Calculated properties

CaGeP2 (space group I-42d, No. 122) by HSE06 → formation energy -0.59 eV/atom
SrIrNiZn (space group R3m) by BEEF-vdW → volume 21.0 Å³/atom
K3InBr4 (space group I4/mmm, No. 139), +2.4% biaxial strain in the (001) plane by r²SCAN → lattice constant a 6.767 Å, lattice constant c 13.16 Å, density 3.041 g/cm³, mean distance to the nearest neighbour 3.287 Å, shortest distance from In to its first shell of neighbours 3.303 Å, longest distance from In to its first shell of neighbours 3.383 Å
MgZr2C (space group P63/mmc, No. 194) by LDA → density of states within about 0.2 eV of the Fermi level 0.786 states/eV per atom
BaHfV2O8 (space group P-3m1), -1% biaxial strain in the (10-10) plane by r²SCAN → energy relative to the unstrained cell 1.134 meV/atom, mean in-plane stress, positive in tension -1.106 GPa
TiV2Sn (space group Ama2, No. 40) by SevenNet-0 (machine-learned potential) (remark: doubtful: the cell is unstable against strain in DFT) → bulk modulus 139 GPa
Sc2Ru4ZnGa (space group P4/mmm) by optB88-vdW (remark: doubtful: it includes the strain energy of another functional's geometry) → formation energy -0.33 eV/atom
LaCr2Si2C (space group P4/mmm, No. 123) by HSE06 → volume 14.2 Å³/atom